Within r2SCAN+SOC, electron carriers in tetragonal BaSrTe4 (No. 125) (remark: The undoped crystal's own electrons and holes change the coefficient by 10 μV/K or more up to 10¹⁸ per cm³ at 600 K and up to 10¹⁹ at 900 K, and the second set's often at heavier doping and lower temperature too. Those values hang on the gap, and on giving electrons and holes the same relaxation time. r2SCAN usually makes a gap too narrow. HSE06 gives these bands a gap of 0.94 eV) is found to have a maximum power factor divided by relaxation time at 300 K with a Seebeck coefficient magnitude of at least 100 μV/K of 36 ×10¹⁰ W/(m K² s).
Within r2SCAN+SOC, p-type conduction in tetragonal LaTeCl (No. 129) (remark: The undoped crystal's own electrons and holes change the coefficient by 10 μV/K or more up to 10¹⁹ per cm³ at 900 K, and the second set's often at heavier doping and lower temperature too. Those values hang on the gap, and on giving electrons and holes the same relaxation time. r2SCAN usually makes a gap too narrow. HSE06 gives these bands a gap of 0.89 eV) is found to have a maximum S²σ/τ at 300 K of 6.0 ×10¹⁰ W/(m K² s), a maximum S²σ/τ at 600 K of 16 ×10¹⁰ W/(m K² s) and a maximum S²σ/τ at 900 K of 26 ×10¹⁰ W/(m K² s).